Simulation summary

Calculations on hexagonal SnCu in P6/mmm (+2.4% equibiaxial strain in (0001)) with DFT-LDA yield a mean density of states in a window of roughly ±0.2 eV centred on E$_F$ of 0.374 states/eV per atom, an elastic strain energy of 7.775 meV per atom and an average in-plane stress (σ$_{xx}$ + σ$_{yy}$)/2 (tensile > 0) of 2.582 GPa.
With DFT-LDA, we obtain for orthorhombic CoB in Pnma (-0.8% equibiaxial strain in (001)) a maximum distance from B to its first-shell neighbors of 2.093 Å and a lattice strain Δd/d$_0$ of the (001) planes of 0.691 %.
Calculations on a 2D sheet of TiSSe (uniaxial ΔL/L$_0$ = -1.5% along the in-plane direction orthogonal to a shortest lattice vector) with CHGNet 0.3.0 (machine-learned potential) yield an elastic strain energy of 0.837 meV per atom and a 2D uniaxial stress σ (positive in tension) of -0.581 N/m.
Calculations on trigonal PrAgH$_2$ in P-3m1 (under 1.5 GPa pressure) with rev-vdW-DF2+U yield a mean density of states in a window of roughly ±0.2 eV centred on E$_F$ of 0.128 states/eV per atom, a spin polarisation near the Fermi level of 12.50 % and a highest spin moment of any atom of 1.917 μB.